We ran LDA on InGaS2 (P-6m2) (remark: without LO-TO splitting) and found that its ω_max(Γ) is 343 cm⁻¹.